{"compound": "sodium lithium zinc oxide NaLiZnO2", "space_group": "P3m1", "system": "-3.6% strain along the [0001] axis, no transverse cell relaxation", "method": "r2SCAN", "harmonic mean of the directional hole effective masses [m0]": 1.085, "energy difference ΔE with respect to the unstrained lattice [meV per atom]": 6.051, "uniaxial normal stress (compression negative) [GPa]": -4.977}
{"compound": "Zr2NbVO8F2", "space_group": "Cm", "method": "PBEsol", "remark": "doubtful", "harmonic mean of the directional hole effective masses [m0]": 6.265}
{"compound": "ordered Mo0.75W0.25Te2", "space_group": "Imm2", "system": "uniaxial strain ∥ [100]: -2.4%", "method": "r²SCAN+rVV10", "harmonic mean of the directional hole effective masses [m0]": 0.650, "uniaxial normal stress (compression negative) [GPa]": -3.234}
{"compound": "Cs2SrSnGeS4", "space_group": "Cm", "method": "r2SCAN", "harmonic mean of the directional hole effective masses [m0]": 0.598}
{"compound": "GaAl2BN4", "space_group": "P2/m", "method": "SCAN", "harmonic mean of the directional hole effective masses [m0]": 0.623}
{"compound": "potassium bismuth niobium oxide KBi2NbO6", "space_group": "R3", "method": "HSE06", "remark": "doubtful", "harmonic mean of the directional hole effective masses [m0]": 2.104}
{"compound": "BaNb2O6 (barium metaniobate)", "space_group": "Pmma", "system": "(001) in-plane biaxial strain of -1.2%", "method": "PBEsol", "harmonic mean of the directional hole effective masses [m0]": 1.791, "energy difference ΔE with respect to the unstrained lattice [meV per atom]": 4.295, "mean in-plane normal stress in the tension-positive convention [GPa]": -4.026}
{"compound": "Kr (krypton)", "space_group": "Fm-3m", "method": "rVV10", "remark": "doubtful", "harmonic mean of the directional hole effective masses [m0]": 1.601}
{"compound": "Sr2SiS4", "space_group": "P21/m", "method": "WC", "remark": "doubtful", "harmonic mean of the directional hole effective masses [m0]": 0.913}
{"compound": "sodium strontium selenide Na2SrSe2", "space_group": "P-3m1", "system": "+2% biaxial strain in (11-20), no Poisson relaxation", "method": "PBEsol+D3(BJ)", "harmonic mean of the directional hole effective masses [m0]": 0.617, "energy difference ΔE with respect to the unstrained lattice [meV per atom]": 5.124, "mean in-plane normal stress in the tension-positive convention [GPa]": 1.589}
{"compound": "BaZrO3 (barium zirconate)", "space_group": "I4/mcm", "method": "WC", "remark": "doubtful", "harmonic mean of the directional hole effective masses [m0]": 1.304}
{"compound": "CdSiO3 (cadmium metasilicate)", "space_group": "P21/c", "system": "+2% strain along the [010] axis, no transverse cell relaxation", "method": "r2SCAN", "remark": "doubtful", "harmonic mean of the directional hole effective masses [m0]": 3.106}